formula, space group, method, result
NbHS2, P63/mmc, r²SCAN+rVV10, calculated density 4.31 g cm⁻³; E_hull (compound itself excluded from the hull) -18 meV/atom; cohesive energy per atom 4.81 eV atom⁻¹
TbRhBi, P-62m, r²SCAN, calculated density 11.71 g cm⁻³; E_hull (compound itself excluded from the hull) -17 meV/atom; electronic DOS g(EF) 0.49 per eV per atom